Calculated properties

r²SCAN predicts that Ta at the Σ5 (210)[001] symmetric tilt grain boundary in bcc W (substituting for W on the boundary plane, one solute atom per 0.90 nm²) (remark: this method missed its lab check) has an energy change on moving the solute from a substitutional site in bulk W to the segregation site of 0.14 eV.

binary-encounter-Bethe (BEB) theory on G0W0 levels//ωB97X-D3(BJ) gives gaseous GeF4(PH3) (name: tetrafluoro(phosphine)germanium) (remark: not checked against measurements) an electron-impact ionization rate constant (Maxwellian EEDF, T_e = 2 eV) of 6e-17 m³/s, an electron-impact ionization rate constant (Maxwellian EEDF, T_e = 3 eV) of 8e-16 m³/s, an electron-impact ionization rate constant (Maxwellian EEDF, T_e = 5 eV) of 7.9e-15 m³/s and an electron-impact ionization rate constant (Maxwellian EEDF, T_e = 10 eV) of 5.6e-14 m³/s.

r2SCAN+rVV10 gives a single Ru adatom on bare Si(100), with buckled dimers (p(2×2)) (including any reaction with the surface) (remark: this method missed its lab check; an atom lies within the surface; it reacts with the surface, and a lower structure may well be missing) an E_b = E_slab + E_atom − E_slab+atom of 7.48 eV.

RPBE gives Ag diffusion along the Σ3(112)[1-10] symmetric tilt GB in fcc Rh (remark: the same calculation in r2SCAN missed its lab check) an energy change on segregation from the lowest-energy site in bulk Rh (negative if energetically favourable) of -0.35 eV.

HSE gives a Re atom occupying a Ga lattice site in β-Ga2O3 [C2/m, no. 12] (charge +1, spin 3/2, on the Ga site with 6 O at a mean 2.00 Å, about Cs symmetry, nucleus: Ga with 4 O at 1.82 to 1.89 Å, 3.37 Å from the atom with the most spin) (remark: the isotropic part lacks core polarization) a ⁶⁹Ga isotropic hyperfine coupling of 16.4 MHz and a ⁶⁹Ga anisotropic hyperfine parameter b (A∥ = a + 2b) of 1.09 MHz.

HSE predicts that a pair made of a Si atom occupying a Hf lattice site and interstitial Cu in monoclinic HfO2 [P21/c, no. 14] (charge state 0, total spin 1/2, approximate point group C1) has a summed spin population Σρ(Cu) of 0.39 electrons, a summed spin population Σρ(Hf) of 0.03 electrons, a summed spin population Σρ(O) of 0.30 electrons and a summed spin population Σρ(Si) of 0.29 electrons.

r²SCAN gives interstitial Pd in tetragonal BaTiO3 [P4mm, no. 99] (remark: the perfect host is probably unstable at 0 K; the spin is unsure; a lower state may be missing) an unpaired-spin count for q = +4 of 2, an unpaired-spin count for q = +3 of 1, an unpaired-spin count for q = +2 of 0.0, an unpaired-spin count for q = +1 of 1, a μ_Pd in the PAW sphere at defect charge state q = +4 of 0.38 μ_B and a μ_Pd in the PAW sphere at defect charge state q = +3 of 0.28 μ_B.

HSE predicts that a Zr atom occupying an Al lattice site in AlN (charge 0, spin 1/2, about Cs symmetry, nucleus: Al with 4 N at 1.87 to 1.92 Å, 3.01 Å from the atom with the most spin) (remark: the isotropic part lacks core polarization) has a ²⁷Al isotropic hyperfine coupling constant of 27.9 MHz and an axial part b of the aluminum-27 hyperfine interaction (A∥ = A_iso + 2b) of 0.46 MHz.